Computed values

Within LDA, a (0001) film of Mg3Au (about 8 Å thick, with Mn for the outermost Mg) is found to have a magnetization M of 1.03 μB per atom. A (100)-oriented surface of TiBrCl (space group P4/nmm, #129) (t_film = 11.0 Å) was studied in vdW-DF-C09, where its magnetization M equals 0.67 μB per atom. Within LDA, MnZn3S4 (space group Pm-3m, #221) is found to have a magnetization M of 0.54 μB per atom. Within PBE, a (010)-oriented surface of FeCoNi (space group Imm2, #44) (t_film = 3.5 Å) is found to have a magnetization M of 1.81 μB per atom.